Within LAK on r2SCAN geometries, a Ga atom (bonded to 4 O; to 6 O without the defect; 2.35 Å from the defect) at an O vacancy holding one H (charge +1; as H on metal; the missing O was bonded to 3 In and 1 Ga; nearest metals In at 1.9 Å, In at 2.1 Å, Ga at 2.4 Å, In at 2.4 Å and Ga at 3.3 Å) in glassy InGaZnO₄ (remark: such values missed their lab check; a learned potential made the glass; includes a lasting rearrangement of the glass) is found to have a ⁷¹Ga QCC (C_Q) of -16.0 MHz.